First-principles data

Task: estimate the r2SCAN meta-GGA result for a complex of zirconium at the hafnium position and a hydrogen interstitial defect (Zr_{Hf}–Hᵢ) in monoclinic HfO₂ (q = +1) (remark: such values missed their lab check, which had only other elements; the frozen core may make Hf's shifts 10 to 20% too large).
Answer: initial-state Hf 4f binding-energy shift from the perfect crystal (one atom 2.7 Å from the defect's centre) 0.36 eV, initial-state Hf 4f binding-energy shift from the perfect crystal (one atom 2.9 Å from the defect's centre) 0.41 eV and initial-state Hf 4f binding-energy shift from the perfect crystal (one atom 3.3 Å from the defect's centre) 0.19 eV